- Al2 Cu1 Ir1 (space group P-6m2), fixed NiCuAl2 cell: GGA-PBEsol product of resistivity and electron mean free path along the c direction 6.691 10⁻¹⁶ Ω m²
- Au2 Pt1 Zn1 (space group P4/mmm): HSE06 calculated E_g 0.00 eV